{"compound": "ruthenium", "space_group": "#225", "system": "in tension along [210], other stresses relaxed", "method": "r2SCAN meta-GGA", "remark": "past the first instability in r2SCAN", "shortest Ru-Ru distance (among the unstrained crystal's neighbours, at the highest stress) [Å]": 2.62, "longest Ru-Ru distance (among the unstrained crystal's neighbours, at the highest stress) [Å]": 3.05}